- Ca2PdIn in P4/mmm, (110) face, 7.4 Å thick layer: HSE06 E_vac − E_F 3.17 eV
- ordered Ta0.5Nb0.5N in P-62m, (10-10) face, 10.3 Å thick layer: HSE12 E_vac − E_F 4.58 eV
- WSi in P4/nmm, (100) face, 11.0 Å thick layer: HSE06 E_vac − E_F 4.33 eV
- Ti2Ta2C3 in C2/m, (001) face, 5.2 Å thick layer: rMS-RPBEl E_vac − E_F 3.15 eV
- CoNi2, (001) film, about 12 Å thick ({111} on the underlying cubic axes), with Pt for the outermost Ni: HSE06 E_vac − E_F 5.13 eV
- Ba2Rh in P-3m1, (11-20) face, 4.4 Å thick layer: r²SCAN E_vac − E_F 1.96 eV
- YAu6Al in C2/m, (010) face, 10.8 Å thick layer: HSE06 E_vac − E_F 4.38 eV
- Ti2TaMn in P4/mmm, (110) face, 12.6 Å thick layer: rev-vdW-DF2 E_vac − E_F 4.63 eV
- Pd2Au3Sn2 in C2/m, (100) face, 9.2 Å thick layer: WC E_vac − E_F 4.60 eV
- Ba4Au3 in R-3m, (0001) face, 9.1 Å thick layer: r²SCAN E_vac − E_F 2.19 eV
- Ti4CrGa3 in I4/mmm, (100) face, 6.4 Å thick layer: PBEsol E_vac − E_F 4.48 eV
- Hf8Sn in I4/mmm, (101) face, 7.8 Å thick layer: HSE06 E_vac − E_F 3.50 eV